Calculated properties

Q: What does r²SCAN+rVV10 with HSE06 band edges give for cubic NaBr(100) deposited on cubic CdS(100)?
A: The valence offset (film less substrate) is -1.39 eV and the conduction offset (film less substrate) is 1.84 eV.

Task: estimate the r²SCAN+rVV10 with HSE06 band edges result for cubic NaCl(100) deposited on orthorhombic BaTiO3(010), fit 2.
Answer: valence offset (film less substrate) -0.610 eV and conduction offset (film less substrate) 2.56 eV

Task: estimate the r²SCAN+rVV10 with HSE06 band edges result for tetragonal BaHCl(001) deposited on tetragonal Ag2BaGeS4(001).
Answer: valence offset (film less substrate) -1.09 eV and conduction offset (film less substrate) 1.72 eV

Q: What does r²SCAN+rVV10 with HSE06 band edges give for Fm-3m BaO(100) on Fd-3m Si(110), fit 3?
A: The valence offset (film less substrate) is -1.71 eV and the conduction offset (film less substrate) is 0.406 eV.

Task: estimate the r²SCAN+rVV10 with HSE06 band edges result for cubic ZnS(100) deposited on cubic MgIn2S4(100).
Answer: valence offset (film less substrate) 0.0960 eV and conduction offset (film less substrate) 0.773 eV

Task: estimate the r²SCAN+rVV10 with HSE06 band edges result for rhombohedral Al2O3(01-12) deposited on cubic LiZnN(110).
Answer: valence offset (film less substrate) -2.89 eV and conduction offset (film less substrate) 3.41 eV

Q: What does r²SCAN+rVV10 with HSE06 band edges give for P63mc ZnO(10-10) on Pbcn BiVO4(010)?
A: The valence offset (film less substrate) is 1.01 eV and the conduction offset (film less substrate) is -0.0171 eV.

Q: What does r²SCAN+rVV10 with HSE06 band edges give for SiO2(001) (P41212) deposited on monoclinic SrGeO3(10-1)?
A: The valence offset (film less substrate) is -1.20 eV and the conduction offset (film less substrate) is 1.09 eV.

Task: estimate the r²SCAN+rVV10 with HSE06 band edges result for tetragonal LaOBr(001) deposited on cubic Si(100).
Answer: valence offset (film less substrate) -2.99 eV and conduction offset (film less substrate) 0.917 eV

Q: What does r²SCAN+rVV10 with HSE06 band edges give for rhombohedral YI3(0001) deposited on orthorhombic SiS2(010)?
A: The valence offset (film less substrate) is 0.130 eV and the conduction offset (film less substrate) is -0.366 eV.

Task: estimate the r²SCAN+rVV10 with HSE06 band edges result for hexagonal BeO(10-10) deposited on orthorhombic BeAl2O4(100).
Answer: valence offset (film less substrate) -1.40 eV and conduction offset (film less substrate) -0.213 eV

Q: What does r²SCAN+rVV10 with HSE06 band edges give for orthorhombic GdGaO3(001) deposited on cubic Si(110) (remark: 4f levels left out)?
A: The valence offset (film less substrate) is -3.86 eV and the conduction offset (film less substrate) is 0.847 eV.